| Formula | Space group | System | Theory | Result |
|---|---|---|---|---|
| zinc-blende AlAs | - | +2% biaxial (111) strain at constant perpendicular cell length | GGA-PBE | elastic strain energy 9.349 meV atom⁻¹; average of the two in-plane principal stresses (tension taken as positive) 3.059 GPa |
| zinc-blende ZnSe | F-43m | +1.2% [110] uniaxial strain | Stillinger-Weber (force field) | elastic strain energy 0.776 meV atom⁻¹; axial stress under uniaxial loading (tensile positive) 0.938 GPa |